DFT results

| Formula | Case | Functional | Remark | Quadrupole coupling C_Q of ¹⁷O [MHz] |
|---|---|---|---|---|
| amorphous InGaZnO4 of low density (5.24 g/cm³) | O atom (bonded to 1 In and 2 Zn; 3.42 Å from the defect) at an O vacancy (charge +2; the missing O was bonded to 2 In and 2 Zn; nearest metals Zn at 2.3 Å, In at 2.5 Å, Zn at 3.1 Å, Ga at 3.3 Å and In at 3.3 Å) | LAK on r2SCAN geometries | such values missed their lab check; a learned potential made the glass | 5.00 |